First-principles data

SevenNet-0 (machine-learned potential) predicts that BaO6PbTi2 (Pmm2, No. 25) has a volume of 14 Å³ per atom.
RPBE gives a two-dimensional crystal of HfSe3TeZr (isotropic in-plane strain of -0.5%) (remark: doubtful) a work function of 4.8 eV.